First-principles data

| formula | symmetry | system | functional | result |
|---|---|---|---|---|
| SeTeW | P6₃mc | -1.5% biaxial strain in the (0001) plane | DFT (LDA) | energy relative to the unstrained cell 6.569 meV/atom; mean in-plane stress, positive in tension -3.292 GPa |
| INaO₄ | I4₁/a | +1.2% uniaxial strain along [110] | DFT (LDA) | energy relative to the unstrained cell 0.336 meV/atom; uniaxial stress, positive in tension 0.640 GPa |